Computed values

hexagonal vanadium diboride
functional: DFT (r2SCAN)
remark: without LO-TO splitting
highest optical phonon frequency at Γ: 931 cm^-1